First-principles data

Q: What does r2SCAN+rVV10 give for a freestanding HfO2 membrane with (111) faces and 5 cation layers, derived from the monoclinic P21/c polymorph (adsorbate density 4 HF/49 Å² on each face) (remark: not checked against measurements)?
A: The cation Bader charge averaged over cation layer 1 on both sides (layer 1 = outermost) is 2.69 e, the cation Bader charge averaged over cation layer 2 on both sides (layer 1 = outermost) is 2.65 e and the cation Bader charge averaged over cation layer 3 on both sides (layer 1 = outermost) is 2.66 e.

Task: estimate the r2SCAN+rVV10 result for a freestanding Hf0.5Zr0.5O2 membrane with (011) faces and 8 cation layers, derived from the monoclinic P21/c polymorph (Hf and Zr on alternating planes, each surface covered with 3 H2O per 38 Å² cell) (remark: not checked against measurements; sensitive to the arrangement of H).
Answer: average cation Bader charge in cation layer 1 (counted from the surface with the higher vacuum level) 2.69 e, average cation Bader charge in cation layer 2 (counted from the surface with the higher vacuum level) 2.66 e, average cation Bader charge in cation layer 3 (counted from the surface with the higher vacuum level) 2.66 e, average cation Bader charge in cation layer 4 (counted from the surface with the higher vacuum level) 2.66 e, average cation Bader charge in cation layer 5 (counted from the surface with the higher vacuum level) 2.66 e and average cation Bader charge in cation layer 6 (counted from the surface with the higher vacuum level) 2.66 e

Q: What does r2SCAN+rVV10 give for a free-standing (011) film of 8 cation layers cut from polar orthorhombic (Pca21) ZrO2 (polar axis c, with 1 H2O taken up on each face and 1 × (H⁺ taken off on the positive face and H⁺ added on the negative face) per 38 Å² cell) (remark: not checked against measurements)?
A: The average Bader charge on the cations of cation plane 1, counting from the surface with positive polarization charge is 2.63 e, the average Bader charge on the cations of cation plane 2, counting from the surface with positive polarization charge is 2.66 e, the average Bader charge on the cations of cation plane 3, counting from the surface with positive polarization charge is 2.67 e, the average Bader charge on the cations of cation plane 4, counting from the surface with positive polarization charge is 2.67 e, the average Bader charge on the cations of cation plane 5, counting from the surface with positive polarization charge is 2.68 e and the average Bader charge on the cations of cation plane 6, counting from the surface with positive polarization charge is 2.68 e.